Cs2HgF4 (space group I4/mmm), -1.5% biaxial strain in the (001) plane; WC; calculated VBM–CBM gap 1.80 eV